formula	symmetry	functional	result
MgHgSe2	Pmn21	r2SCAN+rVV10	mean Mg on-site force constant 95 N/m; mean Hg on-site force constant 70 N/m; mean Se on-site force constant 110 N/m
KTe3O6F	R-3	r2SCAN meta-GGA	mean K on-site force constant 32 N/m; mean Te on-site force constant 405 N/m; mean O on-site force constant 194 N/m; mean F on-site force constant 48 N/m
GeP	R3m	r2SCAN+rVV10	mean Ge on-site force constant 215 N/m; mean P on-site force constant 178 N/m
SrSiO3	P-1	r2SCAN meta-GGA	mean Sr on-site force constant 120 N/m; mean Si on-site force constant 741 N/m; mean O on-site force constant 300 N/m
InBr3	C2/m	r2SCAN+rVV10	mean In on-site force constant 131 N/m; mean Br on-site force constant 71 N/m
Ga2MnTeSe3	P1	r2SCAN+rVV10	mean Mn on-site force constant 99 N/m; mean Ga on-site force constant 147 N/m; mean Te on-site force constant 121 N/m; mean Se on-site force constant 124 N/m
CaTi4As6O24	R-3	r2SCAN meta-GGA	mean Ca on-site force constant 90 N/m; mean Ti on-site force constant 364 N/m; mean As on-site force constant 773 N/m; mean O on-site force constant 277 N/m
CdTlBr3	Pnma	r2SCAN+rVV10	mean Tl on-site force constant 22 N/m; mean Cd on-site force constant 73 N/m; mean Br on-site force constant 51 N/m
double perovskite OsPr2LiO6	-	r2SCAN meta-GGA	mean Li on-site force constant 48 N/m; mean Pr on-site force constant 195 N/m; mean Os on-site force constant 654 N/m; mean O on-site force constant 187 N/m
CsSbS2	P2_1/c	r2SCAN+rVV10	mean Cs on-site force constant 27 N/m; mean Sb on-site force constant 156 N/m; mean S on-site force constant 91 N/m
Sr2MnHfO6	C2/m	r2SCAN+U	mean Sr on-site force constant 101 N/m; mean Mn on-site force constant 453 N/m; mean Hf on-site force constant 400 N/m; mean O on-site force constant 196 N/m
La2Se3O12	R-3c	r2SCAN meta-GGA	mean La on-site force constant 197 N/m; mean Se on-site force constant 976 N/m; mean O on-site force constant 260 N/m
TiBO3	C2/c	r2SCAN+U	mean Ti on-site force constant 270 N/m; mean B on-site force constant 601 N/m; mean O on-site force constant 328 N/m
K2Hf3OF12	R-3m	r2SCAN meta-GGA	mean K on-site force constant 38 N/m; mean Hf on-site force constant 453 N/m; mean O on-site force constant 298 N/m; mean F on-site force constant 132 N/m
Pb2Te3	C2/c	r2SCAN+rVV10	mean Pb on-site force constant 42 N/m; mean Te on-site force constant 63 N/m
ZnCu2SiSeS3	Cm	r2SCAN meta-GGA	mean Cu on-site force constant 69 N/m; mean Zn on-site force constant 96 N/m; mean Si on-site force constant 260 N/m; mean Se on-site force constant 162 N/m; mean S on-site force constant 172 N/m
BaAgBiSe3	P21/m	r2SCAN+rVV10	mean Ag on-site force constant 49 N/m; mean Ba on-site force constant 60 N/m; mean Bi on-site force constant 81 N/m; mean Se on-site force constant 73 N/m
ZrIrBi	F-43m	r2SCAN meta-GGA	mean Zr on-site force constant 179 N/m; mean Ir on-site force constant 189 N/m; mean Bi on-site force constant 184 N/m
alpha-NaSbS2	-	r2SCAN meta-GGA	mean Na on-site force constant 28 N/m; mean Sb on-site force constant 141 N/m; mean S on-site force constant 91 N/m
Bi4Au3Nd3	I-43d	r2SCAN+rVV10	mean Nd on-site force constant 82 N/m; mean Au on-site force constant 97 N/m; mean Bi on-site force constant 105 N/m
Na5Co2S4Br	I4mm	r2SCAN meta-GGA	mean Na on-site force constant 36 N/m; mean Co on-site force constant 127 N/m; mean S on-site force constant 106 N/m; mean Br on-site force constant 33 N/m
Ti6O11(OH)2	C2/m	r2SCAN meta-GGA	mean Ti on-site force constant 393 N/m; mean O on-site force constant 252 N/m; mean H on-site force constant 256 N/m
YBiP2O8	I-4m2	r2SCAN meta-GGA	mean Y on-site force constant 216 N/m; mean Bi on-site force constant 204 N/m; mean P on-site force constant 971 N/m; mean O on-site force constant 319 N/m
Ho3GaS6	Cmc21	r2SCAN meta-GGA	mean Ho on-site force constant 133 N/m; mean Ga on-site force constant 183 N/m; mean S on-site force constant 126 N/m